crystal	symmetry	case	theory	result
Ge₂BiSbTe₅	Cm, monoclinic	-2.25% biaxial strain in the (001) plane	r²SCAN	distance from Ge to its farthest first-shell neighbor 3.381 Å; strain perpendicular to the (001) plane 1.441 %
Sn5Ge	F222	-2% biaxial strain in the (001) plane	GGA-PBEsol	distance from Ge to its farthest first-shell neighbor 3.052 Å; strain perpendicular to the (001) plane 1.699 %
Ni₂GeSi	Pmn2₁, orthorhombic	-	GGA-PBE	distance from Ge to its farthest first-shell neighbor 2.774 Å
Ti₃GeO₈	Cmmm, orthorhombic	-	GGA-PBE	distance from Ge to its farthest first-shell neighbor 1.959 Å
YInGeSiO₇	P1, triclinic	-1% biaxial strain in the (001) plane	GGA-PBE	distance from Ge to its farthest first-shell neighbor 1.776 Å; strain perpendicular to the (001) plane 0.928 %
Pd₃NiGe₄	Pm, monoclinic	at 7.5 GPa	GGA-PBEsol	distance from Ge to its farthest first-shell neighbor 2.782 Å; (V − V0)/V0 -4.425 %
GeC (germanium carbide)	Cm, monoclinic	-1.2% uniaxial strain along [010]	GGA-PBEsol	distance from Ge to its farthest first-shell neighbor 2.559 Å; average lateral strain 0.171 %
GeSi3O8	P2/m	-2.4% uniaxial strain along [100]	GGA-PBE	distance from Ge to its farthest first-shell neighbor 1.941 Å; average lateral strain 0.674 %
Si₃GeSn₂	Imm2, orthorhombic	-	GGA-PBEsol	distance from Ge to its farthest first-shell neighbor 2.608 Å
SnGeN₂	Ima2, orthorhombic	-1.5% biaxial strain in the (001) plane	r²SCAN	distance from Ge to its farthest first-shell neighbor 1.891 Å; strain perpendicular to the (001) plane 0.635 %
SnGe9	Imm2	+1.5% uniaxial strain along [100]	GGA-PBEsol	distance from Ge to its farthest first-shell neighbor 2.631 Å; average lateral strain -0.341 %
Rb₂GeSe₃	C2/m, monoclinic	+3% biaxial strain in the (001) plane	GGA-PBEsol	distance from Ge to its farthest first-shell neighbor 2.442 Å; strain perpendicular to the (001) plane -1.734 %
Ca₂Ge (dicalcium germanide)	Pnma, orthorhombic	-	r²SCAN	distance from Ge to its farthest first-shell neighbor 3.580 Å
Ge₅SiN₈	Pm, monoclinic	+1% uniaxial strain along [001]	GGA-PBE	distance from Ge to its farthest first-shell neighbor 1.894 Å; average lateral strain -0.292 %
Si₂GeO₆	C222, orthorhombic	+0.8% biaxial strain in the (001) plane	GGA-PBEsol	distance from Ge to its farthest first-shell neighbor 1.733 Å; strain perpendicular to the (001) plane -1.005 %
Pt₂GeSi	Pmn2₁, orthorhombic	-1% biaxial strain in the (010) plane	GGA-PBE	distance from Ge to its farthest first-shell neighbor 2.996 Å; strain perpendicular to the (010) plane 1.180 %